Computed values

- amorphous HfO₂ surface with OH at an areal density of 6.7 nm⁻², surface Hf atom (bonded to 5 O, and to O of the adsorbate; 2.4 Å below the adsorbate-free surface's top heavy atom) beside reacted HCHO (turned into CH3O2 (with OH from the slab, on Hf)), areal coverage of 0.84 per square nanometer: r²SCAN+rVV10 (remark: one small patch, and a learned potential made the glass; other products may be lower) minimum Hf–O bond length 1.99 Å, d_max(Hf–O) 2.25 Å, distance from surface Hf to the bonded O atom of the adsorbate 2.19 Å